When GaSbO3 [R3m, No. 160] (at a pressure of 1.5 GPa) is calculated with SG4, the wavenumber of the lowest-lying optical phonon at the Brillouin zone centre (negative if imaginary) is 175.8 cm⁻¹, the average high-frequency dielectric constant is 5.260, the orientationally averaged refractive index in the long-wavelength limit is 2.293 and the birefringence n∥ − n⊥ relative to the optic axis is -0.122.
We ran DFT (PBEsol) on K2PdH6 [Fm-3m, No. 225] and found that its wavenumber of the lowest-lying optical phonon at the Brillouin zone centre (negative if imaginary) is 114.7 cm⁻¹, its average high-frequency dielectric constant is 2.947, its orientationally averaged refractive index in the long-wavelength limit is 1.717 and its birefringence n∥ − n⊥ relative to the optic axis is 0.000.
We ran r2SCAN meta-GGA on Ga4AlP2As3 [R3m, No. 160] and found that its wavenumber of the lowest-lying optical phonon at the Brillouin zone centre (negative if imaginary) is 48.64 cm⁻¹.
When HgZn3S2Se2 [Pm, No. 6] is calculated with HSE06 hybrid DFT, the wavenumber of the lowest-lying optical phonon at the Brillouin zone centre (negative if imaginary) is 34.59 cm⁻¹.
We ran r2SCAN meta-GGA on Sr4Zr3PbO12 [Im-3m, No. 229] (lattice fixed to that of Ba4Zr3PbO12) and found that its wavenumber of the lowest-lying optical phonon at the Brillouin zone centre (negative if imaginary) is -155.3 cm⁻¹, its average high-frequency dielectric constant is 4.324, its orientationally averaged refractive index in the long-wavelength limit is 2.079 and its birefringence n∥ − n⊥ relative to the optic axis is 0.000.
We ran PET-OMat-S+D3(BJ) (machine-learned potential) on PtSeSO8 [Cm] (+0.8% biaxial strain in the (010) plane) and found that its wavenumber of the lowest-lying optical phonon at the Brillouin zone centre (negative if imaginary) is 63.37 cm⁻¹.
We ran vdW-DF3-opt1 on MnAl5 [P-62m, No. 189] (+1% biaxial strain parallel to (0001)) and found that its wavenumber of the lowest-lying optical phonon at the Brillouin zone centre (negative if imaginary) is 162.8 cm⁻¹.
When CoSb3 [Im-3, No. 204] (at a pressure of 1 GPa) is calculated with DFT (PBEsol), the wavenumber of the lowest-lying optical phonon at the Brillouin zone centre (negative if imaginary) is 79.07 cm⁻¹, the orientation-averaged phonon thermal conductivity at 300 K is 11.84 W/(m·K) and the isotopically pure lattice thermal conductivity κ_pure at 300 K, averaged over x, y and z is 11.98 W/(m·K). When CoSb3 (skutterudite, Im-3) at ambient pressure is measured, the thermal conductivity is 10.5 W/(m K) (polycrystal, 298 K, hot-pressed, 97% dense).
When Hg7S2Se3Te2 [R3m] is calculated with PET-OMAD-S (machine-learned potential), the wavenumber of the lowest-lying optical phonon at the Brillouin zone centre (negative if imaginary) is 12.78 cm⁻¹.
When MgHg3SSe2Te [Cm] (-1.2% biaxial strain in the (100) plane) is calculated with r2SCAN meta-GGA, the wavenumber of the lowest-lying optical phonon at the Brillouin zone centre (negative if imaginary) is 19.59 cm⁻¹.
We ran DFT (PBEsol) on Ba2Mg2SiGe [Pmc21] and found that its wavenumber of the lowest-lying optical phonon at the Brillouin zone centre (negative if imaginary) is 58.06 cm⁻¹.
When TiSi2C3 [P6_3mc, No. 186] is calculated with SOGGA11, the wavenumber of the lowest-lying optical phonon at the Brillouin zone centre (negative if imaginary) is 17.75 cm⁻¹, the average high-frequency dielectric constant is 11.18 and the orientationally averaged refractive index in the long-wavelength limit is 3.344.
We ran SG4 on LaCu2Si3 [P6/mmm, No. 191] and found that its wavenumber of the lowest-lying optical phonon at the Brillouin zone centre (negative if imaginary) is 111.1 cm⁻¹.
When Cd6S5Se [R3m, No. 160] is calculated with Stillinger-Weber (force field), the wavenumber of the lowest-lying optical phonon at the Brillouin zone centre (negative if imaginary) is 42.47 cm⁻¹.
When Mg2Ta2O7 [Fd-3m] is calculated with r2SCAN+D3(BJ)-ATM, the wavenumber of the lowest-lying optical phonon at the Brillouin zone centre (negative if imaginary) is -124.7 cm⁻¹, the average high-frequency dielectric constant is 4.557, the orientationally averaged refractive index in the long-wavelength limit is 2.135 and the birefringence n∥ − n⊥ relative to the optic axis is 0.000.
We ran PET-OMAD-S+D3(BJ) (machine-learned potential) on CdZn4SSe4 [I-4m2, No. 119] and found that its wavenumber of the lowest-lying optical phonon at the Brillouin zone centre (negative if imaginary) is 37.96 cm⁻¹.
We ran HSE06 hybrid DFT on ScHfP2 [P4/mmm, No. 123] and found that its wavenumber of the lowest-lying optical phonon at the Brillouin zone centre (negative if imaginary) is 124.3 cm⁻¹.
When LaZnGa2 [P4/mmm] is calculated with DFT (PBEsol), the wavenumber of the lowest-lying optical phonon at the Brillouin zone centre (negative if imaginary) is 13.59 cm⁻¹.
We ran PET-OMat-S (machine-learned potential) on Ir4Fe [R-3m, No. 166] and found that its wavenumber of the lowest-lying optical phonon at the Brillouin zone centre (negative if imaginary) is 63.32 cm⁻¹.
We ran PET-OMat-S (machine-learned potential) on Ca3S2Te [P-3m1, No. 164] (-0.75% biaxial strain parallel to (0001)) and found that its wavenumber of the lowest-lying optical phonon at the Brillouin zone centre (negative if imaginary) is 90.31 cm⁻¹, its orientation-averaged phonon thermal conductivity at 300 K is 4.871 W/(m·K), its in-plane (⊥ c) lattice thermal conductivity at 300 K is 5.364 W/(m·K), its c-axis lattice thermal conductivity at 300 K is 3.885 W/(m·K) and its isotopically pure lattice thermal conductivity κ_pure at 300 K, averaged over x, y and z is 5.008 W/(m·K).
When CaMgSbH [P4/nmm, No. 129] is calculated with PET-OMAD-S (machine-learned potential), the wavenumber of the lowest-lying optical phonon at the Brillouin zone centre (negative if imaginary) is 90.48 cm⁻¹.
When Ca2AlAsO6 [Fm-3m] is calculated with MACE-MPA-0 (machine-learned potential), the wavenumber of the lowest-lying optical phonon at the Brillouin zone centre (negative if imaginary) is -182.0 cm⁻¹.
When L12 Ni3Al (+1.2% biaxial strain parallel to (110)) is calculated with EAM (force field), the wavenumber of the lowest-lying optical phonon at the Brillouin zone centre (negative if imaginary) is 209.9 cm⁻¹.
When AsS2 [C2/m, No. 12] is calculated with rVV10, the wavenumber of the lowest-lying optical phonon at the Brillouin zone centre (negative if imaginary) is -110.9 cm⁻¹.